Simulation summary

According to rev-vdW-DF2//r²SCAN+rVV10, the reaction [C6H12BO2]* + MoCl5 → Cl* + [C6H12BO2]MoCl4* at a full inhibitor layer of pinacolborane (bound by HBpin → BC6H12O2* + ½ H2; 2.6 per nm²) on bare Mo(110) (1.54 nm² cell) (remark: not checked against measurements; its electronic state is in doubt) has a reaction energy (from the separated reactants to the adsorbed products) of -2.60 eV.

At the rev-vdW-DF2//r²SCAN+rVV10 level, the reaction Si-H* + RuO4 → Si-(RuO4·H)* on Si-H-terminated α-cristobalite SiO2(101) (4.9 groups/nm²) (A = 1.63 nm² per cell) (remark: r2SCAN+rVV10 missed its lab check on barriers; a lower, reacted state exists) shows an activation barrier (from the adsorbed state) of 0.39 eV.

At the transition-state theory on rev-vdW-DF2//r²SCAN+rVV10 level, the reaction Si-H* + MoCl5 → Si-Cl* + MoHCl4 at a full inhibitor layer of (dimethylamino)trimethylsilane (bound by SiMe3(NMe2) + H* → SiC3H9* + C2H7N; 3.4 per nm²) on (2×1)-reconstructed Si(100) with each dimer capped by one OH and one H (OH groups all on the same side of the row) (10 Pa gas pressure, 1.18 nm² cell) (remark: not checked against measurements; from a constrained structure, not a true saddle; the final products' energy is unknown; with estimated vibrations) shows a log10 of the net rate per site in s⁻¹, ignoring competing reactions (250 °C) of -32.3, a log10 of the net rate per site in s⁻¹, ignoring competing reactions (400 °C) of -25.2 and a log10 of the net rate per site in s⁻¹, ignoring competing reactions (550 °C) of -20.6.

According to optB88-vdW//r²SCAN+rVV10, the reaction [C2H2N3]* + Mo(CO)6 → [C2H2N3]Mo(CO)5* + CO at a full inhibitor layer of 1,2,4-triazole (bound by triazole → C2H2N3* + ½ H2; 5.6 per nm²) on bare TiN(100) slab (A = 1.78 nm² per cell) (remark: not checked against measurements; from a constrained structure, not a true saddle) has a transition-state energy (relative to the separated reactants) of 0.43 eV and an activation barrier (from the adsorbed state) of 1.17 eV.

At the r²SCAN+rVV10 level, the reaction [C6H6N]* + HfCl4 → Cl* + [C6H6N]HfCl3* at a full inhibitor layer of aniline (bound by aniline → C6H6N* + ½ H2; 2.7 per nm²) on W(110) (clean surface) (A = 1.48 nm² per cell) (remark: not checked against measurements) shows a reaction energy (from the separated reactants to the adsorbed products) of -1.32 eV.

According to transition-state theory on r²SCAN+rVV10, H2 adsorbed on amorphous WO3 with 4.1 OH per nm² (a model of tungsten's native oxide), carrying the product of O-H* + MoCp2H2 → O-MoH2(C5H5)* + CpH (10 Pa gas pressure, 1.46 nm² cell) (remark: not checked against measurements; one patch of a glass that a learned potential made) has a log10 of the equilibrium fractional coverage by the intact molecule, ignoring reactions (250 °C) of -8.1.

At the optB88-vdW//r²SCAN+rVV10 level, bis(cyclopentadienyl)nickel adsorbed on a full inhibitor layer of aniline (bound by aniline → C6H6N* + ½ H2; 5.4 per nm²), less one molecule per cell, on Cu(111) (clean surface) (A = 1.48 nm² per cell) (remark: not checked against measurements) shows a molecular adsorption energy (negative if bound) of -0.73 eV.

According to transition-state theory on rev-vdW-DF2//r²SCAN+rVV10, the reaction MoH2(C5H5)* + H2 → MoH3* + CpH on amorphous Al2O3 with 7.2 OH per nm², carrying the product of O-H* + MoCp2H2 → O-MoH2(C5H5)* + CpH (10 Pa gas pressure, 1.11 nm² cell) (remark: not checked against measurements; a lower path may exist; a spin crossing wasn't calculated; one patch of a glass that a learned potential made; the product can fall back, so it assumes a further step that takes 1 s; the slab has a lower form) has a log10 of the net rate per site in s⁻¹, ignoring competing reactions (150 °C) of -18.1, a log10 of the net rate per site in s⁻¹, ignoring competing reactions (250 °C) of -16.7, a log10 of the net rate per site in s⁻¹, ignoring competing reactions (350 °C) of -15.7 and a log10 of the net rate per site in s⁻¹, ignoring competing reactions (450 °C) of -14.3.

At the optB88-vdW//r²SCAN+rVV10 level, the reaction FC6H4NH2* → FC6H4NH2 at a full inhibitor layer of FC6H4NH2 (bound by FC6H4NH2 + OH* → C6H5NF* + H2O; 3.3 per nm²) on amorphous HfO2 with 6.7 OH/nm² (A = 1.19 nm² per cell) (remark: r2SCAN+rVV10 missed its lab check on layers' densities and losses; one patch of a glass that a learned potential made; the saddle may be that of another motion) shows an activation barrier of 0.37 eV.

According to r²SCAN+rVV10, the reaction Si3H8 → SiH(SiH3)2* + H* on Si0.5Ge0.5(100)-(2×1):Cl (1 Cl per dimer atom) (A = 1.22 nm² per cell) (remark: one random arrangement of the alloy) has a Si-Si distance at the transition state (a bond that the reaction forms) of 2.67 Å, a H-Ge distance at the transition state (a bond that the reaction forms) of 2.12 Å, a Si-H distance at the transition state (a bond that the reaction breaks) of 1.81 Å and a lower bound on the transition state's imaginary frequency of 750 cm-1.

At the rev-vdW-DF2//r²SCAN+rVV10 level, the reaction [C3H3N2]* + Ru(tmm)(CO)3 → [C3H3N2]Ru(tmm)(CO)2* + CO (Ru(tmm)(CO)3 = tricarbonyl(trimethylenemethane)ruthenium) at a full inhibitor layer of imidazole (bound by imidazole → C3H3N2* + ½ H2; 4.4 per nm²) on Ru(0001) (clean surface) (A = 1.57 nm² per cell) (remark: not checked against measurements) shows a reaction energy (from the separated reactants to the adsorbed products) of 0.27 eV.

According to rev-vdW-DF2//r²SCAN+rVV10, MoO2Cl2 adsorbed on a full inhibitor layer of butylphosphonic acid (bound by BuPO3H2 → PC4H10O3* + ½ H2; 4.8 per nm²), less one molecule per cell, on bare Pt(111) (1.67 nm² cell) (remark: not checked against measurements; includes a rearrangement of the surface; the reference layer relaxed to a lower form) has a molecular adsorption energy (negative if bound) of -1.45 eV.

According to transition-state theory on rev-vdW-DF2//r²SCAN+rVV10, the reaction Ru(dmpd)* + H2 → RuH* + Hdmpd on β-Si3N4(0001) with 6.0 OH and 6.0 NH per nm², carrying the product of O-H* + Ru(dmpd)2 → O-Ru(dmpd)* + Hdmpd (10 Pa gas pressure, 1.50 nm² cell) (remark: not checked against measurements; a spin crossing wasn't calculated; the precursor's own reaction is doubtful; the saddle may be that of another motion; the slab has a lower form) has a Arrhenius activation energy of the reaction from the adsorbed state (250 °C) of 0.40 eV, a log10 of the rate constant of the reaction from the adsorbed state in s⁻¹ (250 °C) of 10.0, a log10 of the reverse rate constant in s⁻¹ (250 °C) of 11.5 and a log10 of the forward rate per site in s⁻¹, ignoring the reverse reaction (250 °C) of 0.6.

At the optB88-vdW//r²SCAN+rVV10 level, the reaction O-H* + RuCpEt(CO)2 → O-RuEt(CO)2* + CpH (RuCpEt(CO)2 = dicarbonyl(cyclopentadienyl)(ethyl)ruthenium) on native cobalt oxide, modelled as wurtzite CoO(0001) with 5.7 bridging OH/nm² (A = 1.40 nm² per cell) (remark: r2SCAN+rVV10 missed its lab check on barriers; this method nearly closes the oxide's gap) shows an activation barrier (from the adsorbed state) of 0.97 eV and a transition-state energy (relative to the separated reactants) of 0.17 eV.

At the rev-vdW-DF2//r²SCAN+rVV10 level, the reaction Si(nPr)(OMe)3 → C6H15O3Si* + H* (by C-H scission; Si(nPr)(OMe)3 = trimethoxy(propyl)silane) on Co(0001) (clean surface) (A = 1.47 nm² per cell) (remark: r2SCAN+rVV10 missed its lab check on barriers) shows an activation barrier (from the adsorbed state) of 0.79 eV and a transition-state energy (relative to the separated reactants) of -0.37 eV.

At the transition-state theory on optB88-vdW//r²SCAN+rVV10 level, the reaction Ge-H* + AsH3 → Ge-AsH2* + H2 on Ge(100)-(2×1):H with one H per dimer atom (10 Pa gas pressure, 1.28 nm² cell) (remark: r2SCAN+rVV10 missed its lab check on sticking probabilities; a lower path may exist) shows a Arrhenius activation energy of the reaction from the adsorbed state (250 °C) of 1.58 eV, a log10 of the rate constant of the reaction from the adsorbed state in s⁻¹ (250 °C) of -3.0, a log10 of the reverse rate constant in s⁻¹ (250 °C) of -8.5 and a log10 of the reaction probability per collision (250 °C) of -16.0.